InGeSb [Cm] was studied in DFT-r2SCAN, where its volume equals 24.9 Å³/atom. wurtzite magnesium selenide (-2.25% strain applied along the [11-20] axis) was studied in WC, where its volume equals 26.6 Å³/atom. TiSn3SSe7 [No. 156] (-1.5% biaxial strain parallel to (0001)) was studied in r2SCAN+D3(BJ), where its volume equals 24.4 Å³/atom. Mo2CrPtN [No. 123] was studied in DFT-PBEsol, where its volume equals 12.6 Å³/atom.